Computed values

compound	case	method	remark	E_th (thermochemical, 0 K) [eV]
gas-phase dissociative electron attachment e⁻ + NiCpH → NiCp⁻ + H	-	CCSD(T)//ωB97X-D3(BJ)	not checked against measurements; a ground state's spin is unsure	2.03
the gas-phase dissociative electron attachment e⁻ + SiCl3(OMe) → SiCl2(OMe) + Cl⁻	-	B2GP-PLYP-D3(BJ)//ωB97X-D3(BJ)	not checked against measurements	1.24
gas-phase ion-pair formation e⁻ + phenol → C6H5O⁺ (SMILES Oc1[c]cccc1) + H⁻ + e⁻	-	CCSD(T)//ωB97X-D3(BJ)	not checked against measurements	12.69
electron-attachment-induced ligand dissociation of gaseous AlCl₃(thf) into AlCl₃⁻ and THF	thf: tetrahydrofuran	PBE0-D3(BJ)//ωB97X-D3(BJ)	not checked against measurements	0.10
gas-phase dissociative ionization e⁻ + pyrrolidine → C4H8N (SMILES [CH]1CCCN1) + H⁺ + 2 e⁻	-	r2SCAN-D4//ωB97X-D3(BJ)	-	17.18
polar dissociation of an isolated NH₂Br molecule to NHBr⁺ and H⁻ by electron impact	-	r2SCAN-D4//ωB97X-D3(BJ)	not checked against measurements; a ground state's spin is unsure	13.13
gas-phase dissociative ionization e⁻ + AlMe2(acac) → AlMe2 + acac⁺ (rearranged) + 2 e⁻	acac: acetylacetonato	r2SCAN-D4//ωB97X-D3(BJ)	not checked against measurements	14.21
gas-phase dissociative electron attachment e⁻ + AlMeI2 → AlMeI + I⁻	-	B2GP-PLYP-D3(BJ)//ωB97X-D3(BJ)	not checked against measurements	0.62
dissociative electron attachment to gas-phase NbFCl₄ yielding NbFCl₃⁻ + Cl	-	ωB97M-V//ωB97X-D3(BJ)	not checked against measurements	0.51
gas-phase dissociative ionization e⁻ + ZnMe(hfac) → ZnMe + hfac⁺ (rearranged) + 2 e⁻	hfac: hexafluoroacetylacetonato	r2SCAN-D4//ωB97X-D3(BJ)	not checked against measurements	14.47
Br-atom loss on electron ionization of gaseous OsBr₃ (products: OsBr₂⁺ + Br + 2 e⁻)	-	CCSD(T)//ωB97X-D3(BJ)	not checked against measurements	11.50
the gas-phase dissociative ionization e⁻ + AlFCl2 → AlCl2⁺ + F + 2 e⁻	-	CCSD(T)//ωB97X-D3(BJ)	not checked against measurements	14.49
gas-phase dissociative ionization e⁻ + SiH3(iPr-amd) → SiH3⁺ + iPr-amd + 2 e⁻	iPr-amd: N,N'-diisopropylacetamidinato	B2GP-PLYP-D3(BJ)//ωB97X-D3(BJ)	not checked against measurements	11.99
gas-phase dissociative electron attachment e⁻ + V(O)Me → VMe⁻ + O	-	PBE0-D3(BJ)//ωB97X-D3(BJ)	not checked against measurements	5.66
gas-phase dissociative ionization e⁻ + Hf(OEt)4 → Hf(OEt)3⁺ + OEt + 2 e⁻	-	ωB97M-V//ωB97X-D3(BJ)	not checked against measurements; a structure keeps a stray imaginary mode	10.87
ionizing collision of an electron with a free MnOF molecule producing MnO + F⁺ + 2e	-	ωB97M-V//ωB97X-D3(BJ)	not checked against measurements; spin-contaminated	22.36